First-principles data

[GGA-PBEsol] PtZnAg2 [P-6m2]: product of resistivity and electron mean free path, averaged over directions = 9.286 10⁻¹⁶ Ω m², resistivity–mean free path product in the basal plane = 7.671 10⁻¹⁶ Ω m², ρλ figure of merit for c-axis transport = 16.04 10⁻¹⁶ Ω m², Hill-averaged Poisson ratio = 0.356, vL (polycrystal) = 4.132 km/s, transverse elastic wave velocity in the polycrystal = 1.956 km/s
[GGA-PBEsol] YAgCu [I4mm]: product of resistivity and electron mean free path, averaged over directions = 14.35 10⁻¹⁶ Ω m², resistivity–mean free path product in the basal plane = 13.18 10⁻¹⁶ Ω m², ρλ figure of merit for c-axis transport = 17.46 10⁻¹⁶ Ω m², Hill-averaged Poisson ratio = 0.344, vL (polycrystal) = 4.155 km/s, transverse elastic wave velocity in the polycrystal = 2.028 km/s
[GGA-PBEsol] CuSiP2 [P-4m2]: product of resistivity and electron mean free path, averaged over directions = 19.07 10⁻¹⁶ Ω m², resistivity–mean free path product in the basal plane = 16.04 10⁻¹⁶ Ω m², ρλ figure of merit for c-axis transport = 30.64 10⁻¹⁶ Ω m², Hill-averaged Poisson ratio = 0.327, vL (polycrystal) = 6.589 km/s, transverse elastic wave velocity in the polycrystal = 3.342 km/s
[GGA-PBEsol] Hf2BSe [R3m]: product of resistivity and electron mean free path, averaged over directions = 16.71 10⁻¹⁶ Ω m², resistivity–mean free path product in the basal plane = 13.14 10⁻¹⁶ Ω m², ρλ figure of merit for c-axis transport = 36.59 10⁻¹⁶ Ω m², Hill-averaged Poisson ratio = 0.213, vL (polycrystal) = 5.038 km/s, transverse elastic wave velocity in the polycrystal = 3.044 km/s
[GGA-PBEsol] ScZr2Al [I4/mmm]: product of resistivity and electron mean free path, averaged over directions = 10.02 10⁻¹⁶ Ω m², resistivity–mean free path product in the basal plane = 8.144 10⁻¹⁶ Ω m², ρλ figure of merit for c-axis transport = 18.56 10⁻¹⁶ Ω m², Hill-averaged Poisson ratio = 0.287, vL (polycrystal) = 5.411 km/s, transverse elastic wave velocity in the polycrystal = 2.958 km/s
[GGA-PBEsol] Hf2CAl [R3m]: product of resistivity and electron mean free path, averaged over directions = 21.22 10⁻¹⁶ Ω m², resistivity–mean free path product in the basal plane = 14.86 10⁻¹⁶ Ω m², ρλ figure of merit for c-axis transport = 147.7 10⁻¹⁶ Ω m², Hill-averaged Poisson ratio = 0.203, vL (polycrystal) = 5.282 km/s, transverse elastic wave velocity in the polycrystal = 3.225 km/s
[GGA-PBEsol] HfSnS2 [R-3m]: product of resistivity and electron mean free path, averaged over directions = 13.20 10⁻¹⁶ Ω m², resistivity–mean free path product in the basal plane = 11.07 10⁻¹⁶ Ω m², ρλ figure of merit for c-axis transport = 21.51 10⁻¹⁶ Ω m², Hill-averaged Poisson ratio = 0.347
[GGA-PBEsol] Hf2Ir [I4/mmm]: product of resistivity and electron mean free path, averaged over directions = 12.98 10⁻¹⁶ Ω m², resistivity–mean free path product in the basal plane = 14.43 10⁻¹⁶ Ω m², ρλ figure of merit for c-axis transport = 10.82 10⁻¹⁶ Ω m², Hill-averaged Poisson ratio = 0.346, vL (polycrystal) = 3.912 km/s, transverse elastic wave velocity in the polycrystal = 1.898 km/s
[GGA-PBEsol] MgPdZn2 [P4/mmm]: product of resistivity and electron mean free path, averaged over directions = 8.201 10⁻¹⁶ Ω m², resistivity–mean free path product in the basal plane = 7.616 10⁻¹⁶ Ω m², ρλ figure of merit for c-axis transport = 9.691 10⁻¹⁶ Ω m², Hill-averaged Poisson ratio = 0.345
[GGA-PBEsol] WAgPtNi [I-4m2], at the lattice parameters of WRhPtNi: product of resistivity and electron mean free path, averaged over directions = 11.30 10⁻¹⁶ Ω m², resistivity–mean free path product in the basal plane = 9.021 10⁻¹⁶ Ω m², ρλ figure of merit for c-axis transport = 22.84 10⁻¹⁶ Ω m²
[GGA-PBEsol] AgCuZn2 [P4/mmm]: product of resistivity and electron mean free path, averaged over directions = 8.052 10⁻¹⁶ Ω m², resistivity–mean free path product in the basal plane = 7.694 10⁻¹⁶ Ω m², ρλ figure of merit for c-axis transport = 8.877 10⁻¹⁶ Ω m², Hill-averaged Poisson ratio = 0.375
[GGA-PBEsol] NbIn2 [P4/mmm]: product of resistivity and electron mean free path, averaged over directions = 18.57 10⁻¹⁶ Ω m², resistivity–mean free path product in the basal plane = 13.96 10⁻¹⁶ Ω m², ρλ figure of merit for c-axis transport = 54.62 10⁻¹⁶ Ω m², Hill-averaged Poisson ratio = 0.366, vL (polycrystal) = 4.121 km/s, transverse elastic wave velocity in the polycrystal = 1.894 km/s
[GGA-PBEsol] Y2PdTe [R-3m]: product of resistivity and electron mean free path, averaged over directions = 21.95 10⁻¹⁶ Ω m², resistivity–mean free path product in the basal plane = 22.67 10⁻¹⁶ Ω m², ρλ figure of merit for c-axis transport = 20.65 10⁻¹⁶ Ω m², Hill-averaged Poisson ratio = 0.322, vL (polycrystal) = 4.021 km/s, transverse elastic wave velocity in the polycrystal = 2.059 km/s
[GGA-PBEsol] CaYZn [I4mm]: product of resistivity and electron mean free path, averaged over directions = 18.85 10⁻¹⁶ Ω m², resistivity–mean free path product in the basal plane = 17.77 10⁻¹⁶ Ω m², ρλ figure of merit for c-axis transport = 21.44 10⁻¹⁶ Ω m², Hill-averaged Poisson ratio = 0.247, vL (polycrystal) = 4.133 km/s, transverse elastic wave velocity in the polycrystal = 2.397 km/s
[GGA-PBEsol] Hf2TaAl [P4/mmm]: product of resistivity and electron mean free path, averaged over directions = 9.695 10⁻¹⁶ Ω m², resistivity–mean free path product in the basal plane = 10.78 10⁻¹⁶ Ω m², ρλ figure of merit for c-axis transport = 8.065 10⁻¹⁶ Ω m², Hill-averaged Poisson ratio = 0.320, vL (polycrystal) = 4.093 km/s, transverse elastic wave velocity in the polycrystal = 2.107 km/s
[GGA-PBEsol] WRh2Cu [I4/mmm]: product of resistivity and electron mean free path, averaged over directions = 10.13 10⁻¹⁶ Ω m², resistivity–mean free path product in the basal plane = 12.52 10⁻¹⁶ Ω m², ρλ figure of merit for c-axis transport = 7.331 10⁻¹⁶ Ω m², Hill-averaged Poisson ratio = 0.320, vL (polycrystal) = 5.634 km/s, transverse elastic wave velocity in the polycrystal = 2.902 km/s
[GGA-PBEsol] Lu2InS [R-3m]: product of resistivity and electron mean free path, averaged over directions = 17.66 10⁻¹⁶ Ω m², resistivity–mean free path product in the basal plane = 15.87 10⁻¹⁶ Ω m², ρλ figure of merit for c-axis transport = 22.80 10⁻¹⁶ Ω m², Hill-averaged Poisson ratio = 0.278, vL (polycrystal) = 3.841 km/s, transverse elastic wave velocity in the polycrystal = 2.128 km/s
[GGA-PBEsol] AlLa2Y [P4mm]: product of resistivity and electron mean free path, averaged over directions = 15.83 10⁻¹⁶ Ω m², resistivity–mean free path product in the basal plane = 13.13 10⁻¹⁶ Ω m², ρλ figure of merit for c-axis transport = 26.88 10⁻¹⁶ Ω m², Hill-averaged Poisson ratio = 0.250, vL (polycrystal) = 3.415 km/s, transverse elastic wave velocity in the polycrystal = 1.972 km/s
[GGA-PBEsol] Ag2CuAl [P4mm]: product of resistivity and electron mean free path, averaged over directions = 9.864 10⁻¹⁶ Ω m², resistivity–mean free path product in the basal plane = 9.356 10⁻¹⁶ Ω m², ρλ figure of merit for c-axis transport = 11.07 10⁻¹⁶ Ω m², Hill-averaged Poisson ratio = 0.366, vL (polycrystal) = 4.506 km/s, transverse elastic wave velocity in the polycrystal = 2.069 km/s
[GGA-PBEsol] Au2AgSn [I-4m2]: product of resistivity and electron mean free path, averaged over directions = 13.62 10⁻¹⁶ Ω m², resistivity–mean free path product in the basal plane = 11.65 10⁻¹⁶ Ω m², ρλ figure of merit for c-axis transport = 20.59 10⁻¹⁶ Ω m², Hill-averaged Poisson ratio = 0.425, vL (polycrystal) = 3.199 km/s, transverse elastic wave velocity in the polycrystal = 1.152 km/s
[GGA-PBEsol] Ti2VPt [P4/mmm]: product of resistivity and electron mean free path, averaged over directions = 8.448 10⁻¹⁶ Ω m², resistivity–mean free path product in the basal plane = 7.287 10⁻¹⁶ Ω m², ρλ figure of merit for c-axis transport = 12.39 10⁻¹⁶ Ω m², Hill-averaged Poisson ratio = 0.334, vL (polycrystal) = 5.331 km/s, transverse elastic wave velocity in the polycrystal = 2.659 km/s
[GGA-PBEsol] HfTiZnGa [I-4m2]: product of resistivity and electron mean free path, averaged over directions = 12.72 10⁻¹⁶ Ω m², resistivity–mean free path product in the basal plane = 10.02 10⁻¹⁶ Ω m², ρλ figure of merit for c-axis transport = 27.63 10⁻¹⁶ Ω m², Hill-averaged Poisson ratio = 0.307, vL (polycrystal) = 4.631 km/s, transverse elastic wave velocity in the polycrystal = 2.443 km/s
[GGA-PBEsol] SrAu2P [I-4m2]: product of resistivity and electron mean free path, averaged over directions = 19.53 10⁻¹⁶ Ω m², resistivity–mean free path product in the basal plane = 22.84 10⁻¹⁶ Ω m², ρλ figure of merit for c-axis transport = 15.14 10⁻¹⁶ Ω m², Hill-averaged Poisson ratio = 0.392
[GGA-PBEsol] PdRh2 [I4/mmm]: product of resistivity and electron mean free path, averaged over directions = 3.934 10⁻¹⁶ Ω m², resistivity–mean free path product in the basal plane = 3.651 10⁻¹⁶ Ω m², ρλ figure of merit for c-axis transport = 4.658 10⁻¹⁶ Ω m², Hill-averaged Poisson ratio = 0.300, vL (polycrystal) = 5.783 km/s, transverse elastic wave velocity in the polycrystal = 3.091 km/s
[GGA-PBEsol] ScCu5 [F-43m]: product of resistivity and electron mean free path, averaged over directions = 14.13 10⁻¹⁶ Ω m², Hill-averaged Poisson ratio = 0.345, vL (polycrystal) = 5.135 km/s, transverse elastic wave velocity in the polycrystal = 2.497 km/s, Debye temperature derived from elastic moduli = 355.4 K
[GGA-PBEsol] ZnZr2N [R3m]: product of resistivity and electron mean free path, averaged over directions = 14.59 10⁻¹⁶ Ω m², resistivity–mean free path product in the basal plane = 13.81 10⁻¹⁶ Ω m², ρλ figure of merit for c-axis transport = 16.44 10⁻¹⁶ Ω m², Hill-averaged Poisson ratio = 0.293, vL (polycrystal) = 5.664 km/s, transverse elastic wave velocity in the polycrystal = 3.062 km/s
[GGA-PBEsol] Zr2VIn [P4/mmm]: product of resistivity and electron mean free path, averaged over directions = 11.40 10⁻¹⁶ Ω m², resistivity–mean free path product in the basal plane = 8.486 10⁻¹⁶ Ω m², ρλ figure of merit for c-axis transport = 36.33 10⁻¹⁶ Ω m², Hill-averaged Poisson ratio = 0.354, vL (polycrystal) = 4.689 km/s, transverse elastic wave velocity in the polycrystal = 2.228 km/s
[GGA-PBEsol] TiNbZn2 [P4/mmm]: product of resistivity and electron mean free path, averaged over directions = 10.19 10⁻¹⁶ Ω m², resistivity–mean free path product in the basal plane = 8.513 10⁻¹⁶ Ω m², ρλ figure of merit for c-axis transport = 16.85 10⁻¹⁶ Ω m², Hill-averaged Poisson ratio = 0.308, vL (polycrystal) = 5.500 km/s, transverse elastic wave velocity in the polycrystal = 2.894 km/s
[r²SCAN] MgScRh [I4mm]: product of resistivity and electron mean free path, averaged over directions = 68.33 10⁻¹⁶ Ω m²
[GGA-PBEsol] YPtP2 [I-4m2]: product of resistivity and electron mean free path, averaged over directions = 17.10 10⁻¹⁶ Ω m², resistivity–mean free path product in the basal plane = 18.09 10⁻¹⁶ Ω m², ρλ figure of merit for c-axis transport = 15.41 10⁻¹⁶ Ω m², Hill-averaged Poisson ratio = 0.289, vL (polycrystal) = 5.335 km/s, transverse elastic wave velocity in the polycrystal = 2.906 km/s
[GGA-PBEsol] CuZn2Si [Pmm2] (remark: doubtful): product of resistivity and electron mean free path, averaged over directions = 8.131 10⁻¹⁶ Ω m²
[GGA-PBEsol] CaY2P [R-3m]: product of resistivity and electron mean free path, averaged over directions = 23.21 10⁻¹⁶ Ω m², resistivity–mean free path product in the basal plane = 19.20 10⁻¹⁶ Ω m², ρλ figure of merit for c-axis transport = 39.89 10⁻¹⁶ Ω m², Hill-averaged Poisson ratio = 0.290, vL (polycrystal) = 4.253 km/s, transverse elastic wave velocity in the polycrystal = 2.314 km/s